Simulation summary

ZnFeMn2N in P4/mmm was studied in r²SCAN, where its total magnetic moment per atom equals 0.0 μ_B/atom.
MgSi2O5 in Pbam was studied in r²SCAN, where its total magnetic moment per atom equals 0.0 μ_B/atom.
Ag5Mg in P-62m was studied in r²SCAN, where its total magnetic moment per atom equals 0.0 μ_B/atom.
Within r²SCAN+rVV10, Bi2Se3O10 in C2/c is found to have a total magnetic moment per atom of 0.0 μ_B/atom.
Within r²SCAN, Ba3Ta2O8 in R-3m is found to have a total magnetic moment per atom of 0.0 μ_B/atom.
Within r²SCAN, TiMoC2 in P63/mmc is found to have a total magnetic moment per atom of 0.0 μ_B/atom.
Within r²SCAN, Ni2Fe7 in C2/m is found to have a total magnetic moment per atom of 2.4 μ_B/atom.
Within r²SCAN, Mg5BaP4 in P-3m1 is found to have a total magnetic moment per atom of 0.0 μ_B/atom.
Within r²SCAN+U, MgCoTiAs3O12 in R3c is found to have a total magnetic moment per atom of 0.0 μ_B/atom.
LaBa3O4 in R-3m was studied in r²SCAN+rVV10, where its total magnetic moment per atom equals 0.0 μ_B/atom.
Within HSE, Zn4CdO5 in I-4m2 is found to have a total magnetic moment per atom of 0.0 μ_B/atom.
Within r²SCAN+rVV10, Tm10In3Sb3 in P-62m (remark: 4f moments left out; the magnetic order is undecided) is found to have a total magnetic moment per atom of 0.1 μ_B/atom.
Al2IrLi in Fm-3m was studied in r²SCAN, where its total magnetic moment per atom equals 0.0 μ_B/atom.
Within r²SCAN, NaLu2F7 in R-3m is found to have a total magnetic moment per atom of 0.0 μ_B/atom.
Mg3Te2Se in Cc was studied in r²SCAN+rVV10, where its total magnetic moment per atom equals 0.0 μ_B/atom.
Within r²SCAN, Al2Fe8Si in C2/m is found to have a total magnetic moment per atom of 1.8 μ_B/atom.
Within r²SCAN, Al2Mg3Si3O12 in Ia-3d is found to have a total magnetic moment per atom of 0.0 μ_B/atom.
Al2Te2Se in Cc was studied in r²SCAN+rVV10, where its total magnetic moment per atom equals 0.0 μ_B/atom.
Dy2Se2S in Pnma was studied in r²SCAN+rVV10 (remark: 4f moments left out), where its total magnetic moment per atom equals 0.0 μ_B/atom.
Within r²SCAN+rVV10, Cu2PrSi2 in I4/mmm (remark: 4f moments left out) is found to have a total magnetic moment per atom of 0.0 μ_B/atom.
Within r²SCAN+rVV10, Al2CO in Pna21 is found to have a total magnetic moment per atom of 0.0 μ_B/atom.
InIr2B2 in Cmmm was studied in r²SCAN, where its total magnetic moment per atom equals 0.0 μ_B/atom.
Within r²SCAN, vysotskite (PdS) in P42/m is found to have a total magnetic moment per atom of 0.0 μ_B/atom.
Zr2Sc3N4 in C2/m was studied in r²SCAN, where its total magnetic moment per atom equals 0.0 μ_B/atom.
DyTh3Pd12 in P-3m1 was studied in r²SCAN (remark: 4f moments left out), where its total magnetic moment per atom equals 0.0 μ_B/atom.
Within r²SCAN, Ca6Al7O16F in I-42d is found to have a total magnetic moment per atom of 0.0 μ_B/atom.
Mn2CaGe2 in I4/mmm was studied in GGA-PBEsol, where its total magnetic moment per atom equals 0.0 μ_B/atom.
Within r²SCAN, In5AgTe8 in P-42m is found to have a total magnetic moment per atom of 0.0 μ_B/atom.
Within r²SCAN, Cd2AgBS4 in Pmn21 is found to have a total magnetic moment per atom of 0.0 μ_B/atom.
MgCaSb2 in Pnma was studied in r²SCAN, where its total magnetic moment per atom equals 0.0 μ_B/atom.
MoLiN2 in R3m was studied in r²SCAN (remark: the magnetic order is undecided), where its total magnetic moment per atom equals 0.1 μ_B/atom.
HgSrNa in I4/mmm was studied in r²SCAN+rVV10, where its total magnetic moment per atom equals 0.0 μ_B/atom.